DFT results

## amorphous InGaZnO4 (cooled at 270 K/ps), O atom (bonded to 2 In and 1 Zn; 3.05 Å from the defect) at an O vacancy holding two H (charge +2; as one H on metal and a hydroxyl; the missing O was bonded to 3 Zn; nearest metals Zn at 1.8 Å, Zn at 2.2 Å, Zn at 2.5 Å, Zn at 3.2 Å and In at 3.7 Å)
DFT (r2SCAN) results
remark: such values missed their lab check; a learned potential made the glass
¹⁷O QCC (C_Q): 3.95 MHz
asymmetry parameter of the nuclear quadrupole interaction: 0.62